DFT results

We ran HSE06 on Al2ScY3N6 (C2) and found that its computed energy band gap is 1.69 eV.
When an AlNiPdMn(110) slab (P4mm) (6.3 Å thick layer) is calculated with PBE, the computed energy band gap is 0.00 eV.